Computed values

One impact of a neutral 50 eV Ar atom on initially clean buckled-dimer Si(100)-p(2×2) with 13.5 F atoms added per nm² (θ = 0°, aim point 0.1 Å from the topmost Si atom, impact parameters 1.30 Å to F at 0.8 Å above the top and 1.50 Å to F at 0.6 Å above the top, T = 0 K, depth positive below the host's topmost atom and negative above) was studied in r2SCAN molecular dynamics (remark: one trajectory, not a mean), where its kinetic energy of the projectile (at 0.8 fs) equals 50.03 eV, its kinetic energy of the projectile (at 5 fs) equals 49.85 eV, its kinetic energy of the projectile (at 9.2 fs) equals 48.09 eV, its kinetic energy of the projectile (at 13.6 fs) equals 39.44 eV, its kinetic energy of the projectile (at 19 fs) equals 10.06 eV and its kinetic energy of the projectile (at 20.2 fs) equals 5.27 eV. Al(N(CH3)2)2(iPr-amd) adsorbed on Al/Cu-terminated η2-CuAl(001) (axes b < c < a) (iPr-amd: N,N'-diisopropylacetamidinate) was studied in r2SCAN+rVV10//rev-vdW-DF2 (remark: the same calculation in rev-vdW-DF2 missed its lab check on binding energies), where its harmonic free energy of adsorption at 10 Pa (200 °C) equals -1.01 eV, its harmonic free energy of adsorption at 10 Pa (300 °C) equals -0.65 eV and its harmonic free energy of adsorption at 10 Pa (400 °C) equals -0.28 eV. the gas-phase dissociative electron attachment e⁻ + LaH(OiPr)2 → La(OiPr)2 + H⁻ was studied in r2SCAN-D4//ωB97X-D3(BJ) (remark: not checked against measurements), where its thermochemical threshold energy at 0 K equals 1.98 eV. the surface step [Al(C₂H₅)₂(acac)]_ads → [Al(C₂H₅)₂]_ads + [acac]_ads on the Al/Ru-terminated (110) facet of RuAl (acac: acetylacetonate) was studied in optB88-vdW//rev-vdW-DF2 (remark: this method puts whole depositions too far uphill), where its reaction energy (each species adsorbed separately) equals 0.64 eV. A gain peak (mostly the O-H stretch of OH bonded to three Mg) in the infrared difference spectrum (after less before, reacting groups only, field normal to the surface, 20 cm-1 line width) of the step O-H* + Hf(NMe2)4 → O-Hf(NMe2)3* + HNMe2 on hydroxylated MgO(111), with 13.1 bridging OH per nm² (0.9 nm² cell) was studied in r2SCAN+rVV10 (remark: not checked against measurements; the product may have lower forms), where its infrared intensity gained (per cell, as that of one line of the same height) equals 6.0 km/mol. Within ωB97X-D3(BJ), the gas-phase AlH₂Cl + SiH₄ ligand-exchange product complex before dissociation into AlH₃ and SiH₃Cl (total electron spin 0) is found to have an entropy at 298 K and 1 bar relative to the separated reactants of -115.5 J/(mol K) and a total Hirshfeld charge on the first reactant's atoms of -0.04 e. Within rev-vdW-DF2, an adsorbed H monomer on ML 1T-HfSe₂ (remark: not checked against measurements) is found to have an adsorption energy from the free atom (negative if bound) of -1.361 eV. Within RPBE, a Si monomer on Cu(110) (remark: not checked against measurements) is found to have an adsorption energy from the free atom (negative if bound) of -4.485 eV. an unbroken Si–Si bond near the interface of SiO₂ with relaxed Si₀.₇₅Ge₀.₂₅(001) (0.5 Å into the Si0.75Ge0.25 from interface 1, at a site bonded to 1 Ge + 1 O + 2 Si) was studied in HSE (remark: one site in one model), where its net spin moment (charge state 0) equals 0.00 μB and its shortest distance across the site, Si-Si (charge state 0) equals 2.32 Å. Within PBE0-D3(BJ) on r2SCAN+rVV10 geometries, the reaction Ga-O + H2S → Ga-SH + H-O of one molecule with one Ga-O bond in amorphous Ga2O3 (at one 1.91 Å bond picked for a low transition state, with the attacked Ga bonded to 5 O, and the leaving O to 3 Ga at angles of 120° and 121° to the bond) (remark: not checked against measurements; a learned potential made the glass; the search is unsure in glasses with a metal) is found to have an energy of the molecule beside the bond before it reacts (relative to the free gas and the empty glass) of -0.09 eV. Within r²SCAN, polar orthorhombic (Pca21) Hf0.25Zr0.75O2 with Si on 6.25% of the cation sites (stress-free, one quasi-random Zr23Hf7Si2O64 cell, single domain, axis 1 the long one and 3 along the polarization as counted from fluorite) (remark: not checked against measurements; a more distorted form of the stress-free polar phase is lower) is found to have a piezoelectric constant d33,f of a clamped film (along c) of -5.76 pm/V. the aqueous [Cr(C₂H₇NO)(C₂H₈NO)(OH)(H₂O)₂]³⁺ ion (octahedral, quartet, ligand bound by 2 alcohol OH and 1 amine N, protonated at amine N and coordinated alcohol O ×2; ligand, in any protonation state: ethanolamine) was studied in ωB97M-V/SMD//B3LYP-D4 with no outer waters, where its HOMO energy equals -10.563 eV, its LUMO energy (may be a diffuse state) equals 0.143 eV, its continuum solvation energy equals -1705.4 kJ/mol and its dipole moment (about the center of mass) equals 6.74 D. Within r2SCAN on HSE06 geometries, a substitutional O impurity at the N site adjacent to a substitutional Y impurity at the Al site in 2H-aluminum nitride (charge 0, spin 1/2, about C1 symmetry, nucleus: N with 4 Al at 1.87 to 1.90 Å, 1.9 Å from the atom with the most spin) (remark: this charge is never the stable one) is found to have a quadrupole coupling eQVzz/h of ¹⁴N of -0.19 MHz and a net spin on the atom (in its Voronoi cell) of 0.061 electrons. Within HSE06 ΔSCF, an Al atom (bonded to 5 O at 1.79 to 2.04 Å; 1.9 Å from the defect's centre; 5.0 Å into the amorphous Al2O3 from the interface) at an O vacancy (charge 0; 4.3 Å into the amorphous Al2O3 from the interface) in a stack of amorphous Al2O3 on amorphous InGaZnO4 (remark: atoms' shifts narrowly missed their lab check; one small model of the interface; the frozen core made Al's shifts 12% off in test molecules) is found to have a core-level Al 2p binding-energy shift (relative to the mean line inside the amorphous Al2O3 without the defect) of -0.99 eV. Within r²SCAN, a Ga atom (bonded to 4 O; 3.04 Å from the defect) (the lower in shift of 2 such) at an O vacancy holding two H (charge 0; as two H on metals; the missing O was bonded to 3 Ga; nearest metals Ga at 1.8 Å, Ga at 2.1 Å, Ga at 2.2 Å, Ga at 3.1 Å and Zn at 3.4 Å) in a-Ga-Zn-O (cation ratio Ga:Zn = 5:1) (remark: not checked against measurements; a learned potential made the glass; with the core hole its sign may differ) is found to have an initial-state Ga 1s binding-energy shift (relative to its element's mean in the defect-free film) of -0.28 eV and an initial-state Ga 1s binding-energy shift (relative to the same atom without the defect) of 0.04 eV. Within LAK on r2SCAN geometries, an O atom (bonded to 3 In and 1 Ga at 2.02 to 2.29 Å) in amorphous In-Ga-Zn oxide (In:Ga:Zn = 2:1:1) (defect-free, quenched sample 8) (remark: such values missed their lab check; a learned potential made the glass; the sign means little, as η is near 1) is found to have a quadrupole coupling C_Q of ¹⁷O of 2.03 MHz.